Computed values

We ran B2GP-PLYP-D3(BJ)//ωB97X-D3(BJ) on the gas-phase dissociative ionization e⁻ + GeCl3(NC4H8) → GeCl3⁺ + NC4H8 + 2 e⁻ (ligand: pyrrolidino) (remark: not checked against measurements) and found that its thermochemical reaction threshold ΔE(0 K) is 11.62 eV.